Relaxed structures from a DFT study of Pb on Ge's site at the 30° Shockley partial in Ge (Fd-3m)

They can include metastable forms and reference structures, such as a clean host or a free molecule. Learned potentials proposed many of the starting structures, and made any amorphous part.

The defect in the dipole's cell (Ge575Pb, charge +2), relaxed in r2SCAN:
576
Lattice="21.4749 -19.7064 0.976 20.3655 19.7064 -0.8394 0 0 16.0607" pbc="T T T"
Ge 12.519 9.403 -0.329
Ge 28.77 10.255 -0.284
Ge 17.22 6.144 -0.167
Ge 26.49 6.967 -0.194
Ge 19.522 9.418 -0.154
Ge 26.468 9.418 -0.204
Ge 14.854 10.228 -0.214
Ge 21.841 10.234 -0.153
Ge 14.883 12.7 -0.187
Ge 24.166 13.516 -0.151
Ge 21.938 2.863 -0.058
Ge 17.275 3.684 -0.098
Ge 24.241 3.688 -0.085
Ge 24.184 6.144 -0.142
Ge 19.541 6.957 -0.14
Ge 21.852 12.695 -0.119
Ge 17.222 13.512 -0.124
Ge 24.208 15.975 -0.079
Ge 17.308 15.974 -0.026
Ge 19.637 16.809 -0.018
Ge 19.742 -0.415 0.084
Ge 15.196 0.403 0.071
Ge 22.041 0.406 0.061
Ge 12.93 -0.429 0.15
Ge 12.967 -2.9 0.284
Ge 26.86 -2.861 0.279
Ge 29.329 -6.948 0.427
Ge 10.746 -6.301 0.458
Ge 31.663 -6.092 0.527
Ge 10.738 -3.894 0.454
Ge 31.667 -3.591 0.493
Ge 8.408 -7.02 0.578
Ge 6.143 -2.891 0.694
Ge 34.046 -2.829 0.886
Ge 6.207 -0.406 0.871
Ge 3.949 0.433 0.975
Ge 41.302 -0.424 1.116
Ge 39.018 0.419 1.184
Ge 4.235 2.891 1.206
Ge 6.602 3.692 1.28
Ge 34.268 -0.381 1.355
Ge 6.649 6.159 1.37
Ge 34.564 3.774 1.506
Ge 34.585 6.212 1.549
Ge 8.998 6.941 1.58
Ge 11.348 10.266 1.64
Ge 32.259 3.002 1.721
Ge 13.712 6.129 1.748
Ge 29.957 7.013 1.672
Ge 29.942 9.452 1.693
Ge 9.598 -0.652 1.787
Ge 11.433 2.809 1.751
Ge 13.754 3.665 1.831
Ge 27.661 6.168 1.805
Ge 16.038 6.955 1.826
Ge 16.028 9.42 1.807
Ge 25.31 10.231 1.812
Ge 25.312 12.682 1.837
Ge 18.453 2.863 1.934
Ge 25.413 2.873 1.924
Ge 20.765 3.681 1.938
Ge 27.704 3.715 1.864
Ge 20.708 6.139 1.877
Ge 23.021 6.956 1.866
Ge 22.999 9.413 1.852
Ge 18.356 10.234 1.851
Ge 18.376 12.697 1.887
Ge 20.701 13.517 1.897
Ge 30.092 -0.388 2.015
Ge 25.547 0.415 2.016
Ge 20.765 15.978 1.983
Ge 23.082 16.81 1.953
Ge 16.282 -0.421 2.131
Ge 23.246 -0.413 2.059
Ge 11.746 0.384 2.132
Ge 18.581 0.407 2.089
Ge 18.771 -16.813 2.205
Ge 21.091 -15.984 2.178
Ge 21.057 -3.687 2.213
Ge 16.417 -2.878 2.224
Ge 23.366 -2.869 2.219
Ge 21.143 -13.523 2.258
Ge 16.528 -12.686 2.315
Ge 23.468 -12.706 2.269
Ge 16.527 -10.235 2.339
Ge 23.485 -10.242 2.302
Ge 18.839 -9.419 2.3
Ge 25.813 -9.429 2.347
Ge 18.813 -6.963 2.284
Ge 25.8 -6.964 2.325
Ge 14.171 -6.166 2.348
Ge 21.126 -6.146 2.272
Ge 14.123 -3.71 2.29
Ge 28.081 -3.677 2.317
Ge 28.128 -6.144 2.406
Ge 9.582 -3.007 2.428
Ge 30.404 -2.816 2.412
Ge 32.243 0.646 2.36
Ge 30.494 -10.278 2.511
Ge 11.896 -9.46 2.458
Ge 11.879 -7.021 2.478
Ge 32.844 -6.952 2.571
Ge 7.254 -6.215 2.605
Ge 7.278 -3.776 2.648
Ge 35.192 -6.166 2.783
Ge 7.58 0.381 2.796
Ge 35.242 -3.698 2.878
Ge 37.612 -2.897 2.949
Ge 2.837 -0.423 2.976
Ge 0.551 0.42 3.044
Ge 37.896 -0.438 3.181
Ge 35.637 0.399 3.285
Ge 7.801 2.827 3.269
Ge 35.701 2.885 3.458
Ge 10.176 6.081 3.623
Ge 33.43 7.014 3.575
Ge 10.172 3.585 3.683
Ge 31.1 3.887 3.695
Ge 31.092 6.294 3.693
Ge 12.51 6.936 3.724
Ge 12.514 9.422 3.678
Ge 28.787 10.239 3.731
Ge 17.215 6.138 3.85
Ge 26.499 6.979 3.818
Ge 26.473 9.429 3.81
Ge 14.85 10.239 3.8
Ge 14.872 12.712 3.832
Ge 14.947 2.848 3.88
Ge 28.867 2.898 3.862
Ge 17.268 3.676 3.921
Ge 24.247 3.687 3.928
Ge 24.194 6.145 3.871
Ge 19.537 6.953 3.876
Ge 19.523 9.415 3.86
Ge 21.842 10.234 3.862
Ge 21.86 12.695 3.893
Ge 17.212 13.517 3.896
Ge 24.178 13.516 3.862
Ge 24.236 15.977 3.93
Ge 28.903 0.425 3.992
Ge 21.943 2.866 3.955
Ge 17.271 15.981 3.986
Ge 19.608 16.808 3.998
Ge 19.787 -0.412 4.086
Ge 26.637 -0.41 4.074
Ge 15.072 0.397 4.12
Ge 22.085 0.41 4.062
Ge 22.225 -16.814 4.181
Ge 17.636 -15.98 4.233
Ge 24.562 -15.984 4.197
Ge 17.585 -3.695 4.233
Ge 24.554 -3.692 4.244
Ge 19.884 -2.87 4.205
Ge 12.763 -0.456 4.229
Ge 17.674 -13.521 4.304
Ge 24.624 -13.521 4.281
Ge 19.989 -12.701 4.273
Ge 26.962 -12.711 4.343
Ge 19.997 -10.24 4.304
Ge 22.316 -9.425 4.306
Ge 15.344 -6.971 4.344
Ge 22.294 -6.964 4.29
Ge 17.65 -6.151 4.292
Ge 24.615 -6.152 4.316
Ge 12.969 -2.903 4.307
Ge 26.87 -2.86 4.282
Ge 13.067 -10.261 4.436
Ge 26.989 -10.24 4.369
Ge 15.367 -9.423 4.356
Ge 29.336 -6.946 4.439
Ge 29.328 -9.43 4.489
Ge 10.699 -6.171 4.482
Ge 31.675 -6.096 4.538
Ge 10.68 -3.709 4.487
Ge 31.688 -3.601 4.465
Ge 8.405 -7.019 4.596
Ge 6.191 -2.922 4.699
Ge 6.405 -0.455 4.816
Ge 34.077 -2.858 4.885
Ge 4.104 0.412 4.938
Ge 32.31 0.639 4.928
Ge 41.231 -0.425 5.174
Ge 4.259 2.881 5.21
Ge 34.447 -0.425 5.264
Ge 38.942 0.415 5.254
Ge 6.618 3.683 5.275
Ge 6.659 6.153 5.374
Ge 34.587 3.776 5.484
Ge 32.291 2.991 5.603
Ge 34.593 6.214 5.556
Ge 9.004 6.939 5.589
Ge 29.953 7.018 5.74
Ge 29.941 9.456 5.736
Ge 11.347 10.268 5.656
Ge 11.401 2.792 5.78
Ge 13.736 3.645 5.847
Ge 13.701 6.115 5.759
Ge 27.655 6.171 5.821
Ge 16.03 6.947 5.84
Ge 16.026 9.414 5.816
Ge 25.308 10.228 5.829
Ge 30.26 -0.362 5.918
Ge 18.458 2.864 5.947
Ge 25.408 2.874 5.944
Ge 27.697 3.72 5.859
Ge 20.711 6.14 5.89
Ge 23.023 6.956 5.877
Ge 22.998 9.412 5.866
Ge 18.356 10.228 5.863
Ge 18.38 12.692 5.895
Ge 25.306 12.678 5.86
Ge 20.705 13.515 5.906
Ge 20.769 3.682 5.952
Ge 20.775 15.976 5.979
Ge 23.095 16.811 5.952
Ge 16.32 -0.422 6.098
Ge 23.217 -0.414 6.103
Ge 18.61 0.408 6.072
Ge 25.507 0.416 6.075
Ge 18.756 -16.816 6.228
Ge 21.08 -15.983 6.2
Ge 21.053 -3.689 6.224
Ge 16.422 -2.879 6.233
Ge 23.36 -2.871 6.223
Ge 21.137 -13.522 6.276
Ge 16.533 -12.683 6.323
Ge 23.463 -12.7 6.288
Ge 23.485 -10.237 6.318
Ge 18.839 -9.419 6.316
Ge 18.811 -6.963 6.304
Ge 25.807 -6.956 6.339
Ge 21.123 -6.148 6.29
Ge 14.13 -3.714 6.312
Ge 28.097 -3.659 6.322
Ge 11.573 0.358 6.253
Ge 16.528 -10.232 6.354
Ge 11.896 -9.461 6.446
Ge 25.815 -9.423 6.364
Ge 11.884 -7.024 6.442
Ge 14.177 -6.168 6.356
Ge 28.139 -6.132 6.414
Ge 30.434 -2.801 6.373
Ge 30.495 -10.281 6.524
Ge 32.837 -6.949 6.594
Ge 7.246 -6.221 6.627
Ge 9.549 -2.997 6.577
Ge 7.255 -3.784 6.699
Ge 35.182 -6.161 6.811
Ge 35.225 -3.69 6.917
Ge 2.906 -0.421 6.93
Ge 7.393 0.417 6.919
Ge 37.588 -2.887 6.976
Ge 0.618 0.42 7.01
Ge 37.743 -0.417 7.247
Ge 9.529 -0.646 7.251
Ge 7.765 2.848 7.303
Ge 35.438 0.448 7.366
Ge 35.656 2.916 7.482
Ge 10.166 6.082 7.641
Ge 33.433 7.015 7.585
Ge 10.153 3.59 7.705
Ge 31.158 3.701 7.695
Ge 31.14 6.164 7.7
Ge 12.508 6.922 7.734
Ge 12.521 9.399 7.679
Ge 28.77 10.254 7.747
Ge 26.491 6.966 7.837
Ge 26.469 9.417 7.827
Ge 14.853 10.23 7.812
Ge 14.881 12.703 7.841
Ge 29.052 0.479 7.921
Ge 14.96 2.851 7.892
Ge 28.859 2.918 7.86
Ge 17.275 3.684 7.933
Ge 24.242 3.688 7.945
Ge 17.22 6.144 7.863
Ge 24.184 6.144 7.888
Ge 19.541 6.957 7.891
Ge 19.522 9.418 7.876
Ge 21.841 10.234 7.878
Ge 21.852 12.695 7.91
Ge 17.221 13.514 7.901
Ge 24.166 13.516 7.879
Ge 21.938 2.863 7.973
Ge 17.308 15.976 7.976
Ge 24.208 15.975 7.95
Ge 19.638 16.809 7.997
Ge 19.742 -0.415 8.115
Ge 26.754 -0.404 8.05
Ge 15.196 0.403 8.102
Ge 22.041 0.405 8.091
Ge 22.24 -16.814 8.186
Ge 24.575 -15.987 8.199
Ge 24.542 -3.687 8.245
Ge 19.886 -2.872 8.223
Ge 12.93 -0.429 8.181
Ge 17.614 -15.983 8.252
Ge 17.664 -13.522 8.321
Ge 24.63 -13.524 8.289
Ge 19.982 -12.704 8.291
Ge 19.996 -10.242 8.32
Ge 22.316 -9.425 8.322
Ge 22.299 -6.964 8.304
Ge 17.64 -6.15 8.309
Ge 24.62 -6.148 8.329
Ge 17.582 -3.692 8.251
Ge 12.967 -2.9 8.316
Ge 26.855 -2.861 8.273
Ge 26.969 -12.72 8.352
Ge 26.989 -10.248 8.382
Ge 15.362 -9.428 8.372
Ge 15.333 -6.976 8.363
Ge 13.05 -10.244 8.45
Ge 29.327 -9.435 8.503
Ge 29.328 -6.95 8.453
Ge 10.746 -6.301 8.489
Ge 10.738 -3.894 8.486
Ge 31.662 -3.59 8.453
Ge 8.408 -7.02 8.61
Ge 31.661 -6.093 8.561
Ge 6.143 -2.892 8.725
Ge 34.038 -2.833 8.925
Ge 6.207 -0.406 8.9
Ge 3.949 0.432 9.004
Ge 41.3 -0.425 9.14
Ge 39.015 0.419 9.207
Ge 4.234 2.889 9.236
Ge 6.602 3.689 9.309
Ge 34.263 -0.385 9.389
Ge 6.648 6.155 9.4
Ge 34.562 3.775 9.53
Ge 34.585 6.213 9.576
Ge 8.997 6.936 9.608
Ge 29.958 7.011 9.704
Ge 29.942 9.451 9.724
Ge 11.359 10.235 9.654
Ge 9.598 -0.652 9.819
Ge 11.432 2.81 9.78
Ge 32.26 2.997 9.755
Ge 13.71 6.132 9.773
Ge 27.664 6.16 9.833
Ge 16.027 9.42 9.834
Ge 25.31 10.23 9.843
Ge 13.752 3.667 9.859
Ge 27.71 3.705 9.889
Ge 20.708 6.139 9.908
Ge 16.037 6.955 9.855
Ge 23.021 6.956 9.897
Ge 22.998 9.413 9.883
Ge 18.354 10.236 9.88
Ge 18.375 12.7 9.915
Ge 25.311 12.681 9.869
Ge 20.7 13.518 9.926
Ge 30.064 -0.334 10.01
Ge 25.55 0.414 10.044
Ge 18.453 2.863 9.965
Ge 25.415 2.871 9.952
Ge 20.767 3.68 9.969
Ge 20.759 15.979 10.007
Ge 23.078 16.809 9.98
Ge 23.249 -0.414 10.088
Ge 18.583 0.407 10.12
Ge 18.77 -16.813 10.231
Ge 21.09 -15.985 10.206
Ge 21.065 -3.687 10.24
Ge 23.378 -2.87 10.243
Ge 16.282 -0.42 10.162
Ge 11.746 0.384 10.162
Ge 21.142 -13.524 10.287
Ge 16.528 -12.687 10.344
Ge 23.467 -12.707 10.299
Ge 23.483 -10.244 10.332
Ge 18.839 -9.419 10.33
Ge 18.814 -6.962 10.314
Ge 21.128 -6.146 10.303
Ge 14.125 -3.71 10.321
Ge 28.032 -3.68 10.316
Ge 16.418 -2.877 10.256
Ge 30.297 -2.752 10.266
Ge 16.527 -10.235 10.369
Ge 25.811 -9.433 10.377
Ge 25.8 -6.966 10.355
Ge 14.172 -6.166 10.379
Ge 28.13 -6.15 10.433
Ge 32.24 0.638 10.396
Ge 30.493 -10.285 10.54
Ge 11.896 -9.46 10.489
Ge 11.88 -7.021 10.509
Ge 9.58 -3.007 10.459
Ge 32.858 -6.995 10.583
Ge 7.253 -6.216 10.636
Ge 7.276 -3.776 10.68
Ge 35.195 -6.168 10.818
Ge 7.579 0.379 10.827
Ge 35.287 -3.695 10.897
Ge 37.644 -2.897 10.96
Ge 2.834 -0.424 11.004
Ge 0.548 0.417 11.071
Ge 37.901 -0.436 11.206
Ge 35.649 0.424 11.301
Ge 7.8 2.826 11.3
Ge 35.707 2.902 11.481
Ge 33.431 7.012 11.604
Ge 10.171 3.584 11.714
Ge 31.102 3.882 11.729
Ge 10.175 6.08 11.653
Ge 31.093 6.29 11.725
Ge 12.516 9.414 11.709
Ge 12.511 6.931 11.754
Ge 26.502 6.972 11.848
Ge 26.474 9.424 11.84
Ge 14.851 10.234 11.831
Ge 28.787 10.238 11.761
Ge 14.945 2.852 11.911
Ge 28.868 2.897 11.897
Ge 17.213 6.139 11.88
Ge 24.195 6.143 11.901
Ge 19.535 6.955 11.906
Ge 19.521 9.417 11.89
Ge 21.84 10.235 11.892
Ge 14.878 12.707 11.863
Ge 21.858 12.697 11.923
Ge 17.215 13.518 11.926
Ge 24.176 13.517 11.892
Ge 28.904 0.426 12.029
Ge 21.946 2.865 11.986
Ge 17.268 3.677 11.951
Ge 24.25 3.685 11.958
Ge 17.277 15.982 12.016
Ge 24.229 15.977 11.96
Ge 19.612 16.808 12.029
Ge 19.791 -0.412 12.117
Ge 26.637 -0.408 12.105
Ge 22.09 0.408 12.093
Ge 22.221 -16.818 12.209
Ge 24.557 -15.99 12.226
Ge 19.893 -2.87 12.236
Ge 15.071 0.399 12.15
Ge 17.643 -15.973 12.261
Ge 17.677 -13.517 12.334
Ge 24.617 -13.53 12.311
Ge 19.991 -12.699 12.303
Ge 19.998 -10.239 12.335
Ge 22.317 -9.424 12.336
Ge 22.296 -6.963 12.32
Ge 17.651 -6.151 12.322
Ge 24.618 -6.151 12.347
Ge 17.591 -3.695 12.263
Ge 24.558 -3.691 12.276
Ge 12.968 -2.903 12.338
Ge 26.874 -2.857 12.313
Ge 12.763 -0.455 12.259
Ge 26.953 -12.726 12.373
Ge 26.974 -10.261 12.399
Ge 15.368 -9.423 12.386
Ge 15.345 -6.971 12.375
Pb 31.709 -3.579 12.445
Ge 13.068 -10.263 12.466
Ge 29.308 -9.463 12.52
Ge 29.314 -6.989 12.472
Ge 10.698 -6.172 12.512
Ge 10.68 -3.709 12.517
Ge 8.404 -7.02 12.627
Ge 31.676 -6.265 12.573
Ge 6.186 -2.922 12.73
Ge 6.403 -0.456 12.847
Ge 34.261 -2.799 12.943
Ge 4.101 0.41 12.969
Ge 32.317 0.617 12.966
Ge 41.232 -0.426 13.204
Ge 4.257 2.879 13.24
Ge 34.496 -0.375 13.302
Ge 38.944 0.416 13.283
Ge 6.616 3.68 13.306
Ge 6.657 6.149 13.405
Ge 34.588 3.773 13.515
Ge 32.293 2.977 13.634
Ge 34.593 6.211 13.587
Ge 9.002 6.934 13.621
Ge 11.354 10.24 13.702
Ge 11.4 2.793 13.811
Ge 13.699 6.119 13.795
Ge 29.953 7.017 13.77
Ge 16.025 9.413 13.849
Ge 29.941 9.455 13.766
Ge 13.734 3.649 13.88
Ge 27.702 3.712 13.9
Ge 20.71 6.14 13.92
Ge 27.657 6.165 13.855
Ge 16.03 6.946 13.871
Ge 23.023 6.955 13.907
Ge 22.997 9.412 13.896
Ge 18.354 10.229 13.894
Ge 25.308 10.227 13.858
Ge 18.38 12.693 13.928
Ge 25.305 12.678 13.89
Ge 20.705 13.516 13.938
Ge 30.249 -0.345 13.979
Ge 18.459 2.864 13.977
Ge 25.41 2.872 13.977
Ge 20.77 3.681 13.981
Ge 20.769 15.977 14.016
Ge 23.09 16.811 13.986
Ge 16.32 -0.421 14.127
Ge 23.221 -0.415 14.136
Ge 18.611 0.408 14.102
Ge 25.512 0.414 14.111
Ge 21.08 -15.983 14.23
Ge 18.757 -16.815 14.258
Ge 21.137 -13.522 14.307
Ge 23.462 -12.701 14.318
Ge 23.484 -10.237 14.349
Ge 18.84 -9.419 14.347
Ge 18.812 -6.962 14.334
Ge 21.125 -6.147 14.321
Ge 14.131 -3.714 14.341
Ge 21.061 -3.689 14.257
Ge 16.423 -2.878 14.262
Ge 23.371 -2.871 14.262
Ge 11.573 0.358 14.283
Ge 16.533 -12.684 14.354
Ge 16.529 -10.233 14.384
Ge 25.814 -9.425 14.394
Ge 25.809 -6.956 14.37
Ge 14.178 -6.169 14.386
Ge 28.143 -6.133 14.448
Ge 28.069 -3.657 14.379
Ge 11.896 -9.463 14.477
Ge 11.884 -7.026 14.472
Ge 30.493 -10.288 14.558
Ge 32.848 -6.99 14.644
Ge 9.548 -2.997 14.607
Ge 30.36 -2.752 14.55
Ge 7.245 -6.221 14.657
Ge 7.253 -3.784 14.729
Ge 35.188 -6.168 14.841
Ge 7.392 0.417 14.95
Ge 35.279 -3.697 14.976
Ge 37.622 -2.888 15.028
Ge 2.904 -0.421 14.962
Ge 0.616 0.42 15.042
Ge 9.528 -0.645 15.28
Ge 37.755 -0.415 15.282
Ge 7.764 2.848 15.335
Ge 35.461 0.471 15.411
Ge 35.665 2.932 15.519
Ge 33.434 7.012 15.617
Ge 10.153 3.59 15.737
Ge 31.157 3.701 15.723
Ge 10.166 6.082 15.675
Ge 31.14 6.164 15.729
Ge 12.507 6.924 15.776
Ge 14.96 2.851 15.923
Ge 28.86 2.915 15.911
Ge 29.06 0.473 15.992
Ge 26.759 -0.406 16.091
Ge 22.239 -16.814 16.217
Ge 24.574 -15.987 16.23
Ge 17.622 -15.976 16.285
Ge 24.63 -13.524 16.32
Ge 19.985 -12.701 16.322
Ge 22.3 -6.962 16.335
Ge 17.64 -6.15 16.339
Ge 17.582 -3.692 16.28
Ge 24.546 -3.685 16.297
Ge 19.885 -2.872 16.253
Ge 17.668 -13.517 16.352
Ge 26.968 -12.72 16.383
Ge 19.998 -10.24 16.351
Ge 26.989 -10.247 16.412
Ge 15.362 -9.429 16.402
Ge 22.317 -9.424 16.353
Ge 15.333 -6.976 16.393
Ge 24.622 -6.147 16.361
Ge 13.051 -10.246 16.481
Ge 29.326 -9.434 16.534
